First-principles data

AsSeF in P2<sub>1</sub>, #4; r2SCAN+D3(BJ); electron effective mass m* 0.57 m_0
Pb<sub>4</sub>MgS<sub>5</sub> in I4, #79; DFT (PBEsol); electron effective mass m* 0.22 m_0
C2H4Se2 in Pna21; HSE06+D3(BJ); electron effective mass m* 2.09 m_0
paraelectric BaAl<sub>2</sub>O<sub>4</sub>, -1.2% biaxial strain in the (0001) plane; r2SCAN meta-GGA; electron effective mass m* 0.46 m_0
Ba<sub>4</sub>Sn<sub>2</sub>SO<sub>7</sub> in C2/m, #12; r2SCAN+rVV10; electron effective mass m* 0.46 m_0
C<sub>10</sub>H<sub>24</sub>P<sub>2</sub>O<sub>4</sub> in C2/m, #12, -1% uniaxial strain along [001]; rVV10; electron effective mass m* 2.07 m_0
BiSb<sub>5</sub>Se<sub>6</sub>Te<sub>3</sub> in P3m1, #156; TM; electron effective mass m* 0.16 m_0
Al3In2As2Sb3 in Cm; optB88-vdW; electron effective mass m* 0.05 m_0
Fr<sub>4</sub>AgBr<sub>3</sub> in Cmmm, #65; r2SCAN meta-GGA; electron effective mass m* 0.52 m_0
Sr<sub>3</sub>Al<sub>3</sub>Ge<sub>2</sub>TaO<sub>14</sub> in P321, #150; HSE06 hybrid DFT; electron effective mass m* 0.46 m_0
C<sub>8</sub>H<sub>20</sub>AuF<sub>6</sub>N<sub>4</sub>P in C2/m, #12, at 3 GPa; rVV10 (remark: doubtful); electron effective mass m* 1.56 m_0
C<sub>6</sub>H<sub>2</sub>Br<sub>2</sub>N<sub>2</sub>O in P2<sub>1</sub>2<sub>1</sub>2<sub>1</sub>, #19, at 3 GPa; DFT-LDA; electron effective mass m* 3.22 m_0
NaNbWO<sub>6</sub> in P-42<sub>1</sub>m, #113, -1% biaxial strain in the (001) plane; GLLB-SC (remark: doubtful); electron effective mass m* 1.18 m_0
MgBePb<sub>2</sub>P<sub>4</sub> in I-4, #82; DFT (PBEsol) (remark: doubtful: the gap is so narrow that the bands may be inverted); electron effective mass m* 0.21 m_0
α-GeS, +3.6% shear strain between [100] and [010]; optB88-vdW (remark: doubtful: the differences between the cells may be largely numerical noise or rounding); electron effective mass m* 0.29 m_0
WOBr<sub>4</sub> in I4, #79; r2SCAN+rVV10; electron effective mass m* 0.94 m_0